Computed values

The 13 O atoms (those within 4 Å of the defect) at an O vacancy (charge 0; the missing O was bonded to 3 In and 1 Ga; nearest metals In at 1.6 Å, In at 2.2 Å, In at 2.5 Å, Ga at 2.6 Å and Zn at 3.4 Å) in low-density amorphous structure of InGaZnO₄ at 4.75 grams per cubic centimetre was studied in r2SCAN meta-GGA (remark: not checked against measurements; a learned potential made the glass), where its mean initial-state O 1s binding-energy shift (relative to the same atoms without the defect) equals -0.08 eV.